First-principles data

HSE06+SOC gives electrons as charge carriers in cubic struvite analogue CsMgAsO4·6H2O a Seebeck coefficient at 300 K (doping 1e+18 per cm³) of -404 μV/K, a Seebeck coefficient at 300 K (doping 1e+19 per cm³) of -213 μV/K and a Seebeck coefficient at 300 K (doping 1e+20 per cm³) of -69 μV/K.